Calculated properties

ZrNi₆Si₆ in P6/mmm, hexagonal by MACE-MPA-0 (machine-learned potential) => enthalpy of formation -0.58 eV/atom
AgHgSI in Pmma, orthorhombic by PET-OMat-S (machine-learned potential) => enthalpy of formation -0.26 eV/atom